{"formula": "α-cristobalite SiO2(101) with 4.9 single silanols per nm²", "case": "surface O atom (bonded to Si, and to B of the adsorbate; 0.3 Å below the adsorbate-free surface's top heavy atom) beside the adsorbed product of the step O-H* + BCl3 → O-BCl2* + HCl, coverage 0.61 per nm²", "xc": "PBEsol ΔSCF on r2SCAN+rVV10 geometries", "remark": "its lab check passed, but had no case like this; the product may have lower forms", "core-level O 1s binding energy (from the vacuum level of the adsorbate-free surface, calibrated to one measured line) [eV]": 538.64, "core-level O 1s binding-energy shift (relative to the substrate's own line) [eV]": 0.70}
{"formula": "amorphous Al2O3 with 7.2 OH per nm²", "case": "surface O atom (bonded to H and Al, and to Sn of the adsorbate; 0.2 Å below the adsorbate-free surface's top heavy atom) beside intact adsorbed SnCl4, coverage 0.90 per nm²", "xc": "PBEsol ΔSCF on r2SCAN+rVV10 geometries", "remark": "its lab check passed, but had no case like this; one small patch, and a learned potential made the glass; the surface is metastable, as it has a lower form", "core-level O 1s binding energy (from the vacuum level of the adsorbate-free surface, calibrated to one measured line) [eV]": 537.42, "core-level O 1s binding-energy shift (relative to the substrate's own line) [eV]": 1.38}
{"formula": "(-111)-oriented monoclinic HfO2 after surface hydroxylation (2.3 × 10¹⁴ terminal and 2.3 × 10¹⁴ bridging OH groups/cm²)", "case": "O atom (in C7H12HfNO; bonded to H and Hf, and to Hf of the surface) of the adsorbed product of the step O-Hf(C5H5)(NMe2)2* + H2O → O-Hf(C5H5)(NMe2)(OH)* + HNMe2 (earlier: HfCp(NMe2)3 binds at O-H and loses NMe2 as HNMe2), surface concentration Γ = 0.76 nm⁻²", "xc": "PBEsol ΔSCF on r2SCAN+rVV10 geometries", "remark": "its lab check passed, but had no case like this; the product may have lower forms", "core-level O 1s binding energy (from the vacuum level of the adsorbate-free surface, calibrated to one measured line) [eV]": 537.30, "core-level O 1s binding-energy shift (relative to the substrate's own line) [eV]": 1.95}
{"formula": "bare Ir(111)", "case": "O atom (bonded to H and C, and to Ir of the surface; donating an H bond to O) of intact adsorbed hexafluoroacetylacetone (enol), coverage 0.98 per nm²", "xc": "PBEsol ΔSCF on r2SCAN+rVV10 geometries", "remark": "its lab check passed, but had no case like this", "core-level O 1s binding energy (from the Fermi level, calibrated to one measured line) [eV]": 532.23}
{"formula": "bare Ru(0001)", "case": "O atom (bonded to C and Hf, and to Ru of the surface; one of 3 alike) of intact adsorbed Hf(OMe)4, coverage 0.99 per nm²", "xc": "PBEsol ΔSCF on r2SCAN+rVV10 geometries", "remark": "its lab check passed, but had no case like this", "core-level O 1s binding energy (from the Fermi level, calibrated to one measured line) [eV]": 531.26}
{"formula": "pristine am-InGaZnO4 surface", "case": "O atom (in HO2; bonded to O, and to Zn of the surface; accepting an H bond from O) of reacted H2O2 (split into HO2 (on Zn) and H (on O)), surface concentration Γ = 0.86 nm⁻²", "xc": "r2SCAN ΔSCF on r2SCAN+rVV10 geometries", "remark": "its lab check passed, but had no case like this; one small patch, and a learned potential made the glass; other products may be lower; less sure, as electrons probably drifted into a level that the hole pulls down", "core-level O 1s binding energy (from the vacuum level of the adsorbate-free surface, calibrated to one measured line) [eV]": 538.10, "core-level O 1s binding-energy shift (relative to the substrate's own line) [eV]": 2.06, "final-state (screening) part of the O 1s shift (relative to the substrate's own line) [eV]": 0.77}
{"formula": "Si(100)-(2×1) with the dangling bond of every dimer atom saturated by one H", "case": "O atom (in C8H11O2Si; bonded to C and Si; one of 2 alike) of the adsorbed product of the step Si-H* + SiPh(OMe)3 → Si-SiPh(OMe)2* + MeOH, surface concentration Γ = 0.85 nm⁻²", "xc": "r2SCAN ΔSCF on r2SCAN+rVV10 geometries", "remark": "its lab check passed, but had no case like this; the product may have lower forms", "core-level O 1s binding energy (from the vacuum level of the adsorbate-free surface, calibrated to one measured line) [eV]": 536.77}